DFT results

1. Ba3ScZr2O9 (P-3m1), neutral O vacancy (next to 2 Zr), 30-atom cell: PBEsol average outward relaxation of the first-neighbor shell around the defect 0.169 Å, maximum change in position of a host atom 0.361 Å
2. USbBi (P4/nmm), neutral Bi vacancy (V(Bi)), 24-atom cell: PBEsol average outward relaxation of the first-neighbor shell around the defect -0.026 Å, maximum change in position of a host atom 0.102 Å
3. Sr2Pt4Zn3Al (P-4m2), neutral Zn antisite on the Pt site (Zn(Pt)) (site 1 of 3), 40-atom cell: r2SCAN average outward relaxation of the first-neighbor shell around the defect 0.005 Å, maximum change in position of a host atom 0.048 Å
4. PdCuAl2 (P4/mmm), neutral Pd vacancy (V(Pd)), 32-atom cell: r2SCAN average outward relaxation of the first-neighbor shell around the defect -0.072 Å, maximum change in position of a host atom 0.074 Å